DFT results

[hybrid DFT (HSE06)] rhombohedral MgAl2SiO6 [R-3]: calculated band-gap energy = 7.71 eV